First-principles data

Crystal	Case	Theory	Result
a 4-atom Zn cluster on Co(0001)	lowest heaped or upright form	RPBE	shortest Zn-Zn distance within the cluster 2.56 Å; shortest distance to a surface Co atom 2.46 Å; net Bader charge on the cluster 0.35 e; net Hirshfeld spin moment on the cluster 0.0 μB; adhesion energy against the free cluster frozen in this shape (positive if bound) 3.49 eV
Zn_5 cluster on α-cristobalite SiO2(101) with 4.9 single silanols per nm²	lowest-energy 3D or upright configuration	r²SCAN+rVV10	shortest Zn-Zn distance within the cluster 2.47 Å; shortest distance to a surface O atom 2.19 Å; net Bader charge on the cluster 0.11 e; net Hirshfeld spin moment on the cluster 0.0 μB; adhesion energy against the free cluster frozen in this shape (positive if bound) 0.74 eV
4-atom zinc cluster supported on the bare (10-10) surface of wurtzite ZnO	lowest-energy 3D or upright configuration	r²SCAN+rVV10	shortest Zn-Zn distance within the cluster 2.36 Å; shortest distance to a surface O atom 1.98 Å; net Bader charge on the cluster 1.22 e; net Hirshfeld spin moment on the cluster 0.0 μB; adhesion energy against the free cluster frozen in this shape (positive if bound) 4.05 eV